First-principles data

compound, system, functional, remark, thermochemical threshold Eth(0 K) [eV]
gas-phase ion-pair formation e⁻ + MnCp(CO)2(N2) → MnCp(CO)(N2)⁻ + CO⁺ + e⁻, -, B2GP-PLYP-D3(BJ)//ωB97X-D3(BJ), not checked against measurements; the double hybrid and the other functionals disagree, 16.62
gas-phase dissociative ionization e⁻ + Se(NEt2)(OH) → Se(OH) + NEt2⁺ (rearranged) + 2 e⁻, -, ωB97M-V//ωB97X-D3(BJ), not checked against measurements, 7.28
gas-phase dissociative ionization e⁻ + AlMe3(py) → AlMe3 + pyridine⁺ + 2 e⁻, py: pyridine, CCSD(T)//ωB97X-D3(BJ), not checked against measurements, 10.33
gas-phase dissociative electron attachment e⁻ + LaH(OiPr)2 → LaH(OiPr)⁻ + OiPr, -, B2GP-PLYP-D3(BJ)//ωB97X-D3(BJ), not checked against measurements, 4.25
gas-phase dissociative electron attachment e⁻ + MnCp(CO)(PF3) → Mn(CO)(PF3) + Cp⁻, -, ωB97M-V//ωB97X-D3(BJ), not checked against measurements; a ground state's spin is unsure, 2.18
gas-phase dissociative electron attachment e⁻ + TeMe(NEt2) → TeMe + NEt2⁻, -, CCSD(T)//ωB97X-D3(BJ), not checked against measurements, 0.99
the gas-phase ion-pair formation e⁻ + Cr(CO)5(PH3) → Cr(CO)4(PH3)⁻ + CO⁺ + e⁻, -, ωB97M-V//ωB97X-D3(BJ), not checked against measurements, 14.38
gas-phase dissociative electron attachment e⁻ + Sc(NH2)(OiPr)2 → Sc(NH2)(OiPr) + OiPr⁻, -, B2GP-PLYP-D3(BJ)//ωB97X-D3(BJ), not checked against measurements, 3.40
gas-phase dissociative electron attachment e⁻ + V(NtBu)H3 → V(NtBu)H2⁻ + H, -, PBE0-D3(BJ)//ωB97X-D3(BJ), not checked against measurements, 0.56
gas-phase dissociative ionization e⁻ + BCl2(OPh) → BCl(OPh)⁺ + Cl + 2 e⁻, -, CCSD(T)//ωB97X-D3(BJ), not checked against measurements, 11.69
the gas-phase dissociative electron attachment e⁻ + NbCl4(OiPr) → NbCl4⁻ + OiPr, -, ωB97M-V//ωB97X-D3(BJ), not checked against measurements, 0.57
gas-phase electron-attachment dissociation of TiCl4(NC5H5) into [TiCl3(NC5H5)]⁻ + Cl, py: pyridine, ωB97M-V//ωB97X-D3(BJ), not checked against measurements, 1.27
the gas-phase dissociative ionization e⁻ + SiCl(NMe2)2 → Si(NMe2)2⁺ + Cl + 2 e⁻, -, CCSD(T)//ωB97X-D3(BJ), not checked against measurements, 10.36
gas-phase dissociative ionization e⁻ + Pt(CO)3(NMe3) → Pt(CO)2(NMe3) + CO⁺ + 2 e⁻, -, B2GP-PLYP-D3(BJ)//ωB97X-D3(BJ), not checked against measurements, 14.80
gas-phase dissociative electron attachment e⁻ + Ni(CO)3(NCMe) → Ni(CO)2(NCMe)⁻ + CO, NCMe: acetonitrile, PBE0-D3(BJ)//ωB97X-D3(BJ), not checked against measurements; the double hybrid and the other functionals disagree, 0.56
the gas-phase dissociative electron attachment e⁻ + InMe2(OAc) → InMe(OAc)⁻ + CH3, -, CCSD(T)//ωB97X-D3(BJ), not checked against measurements, 0.97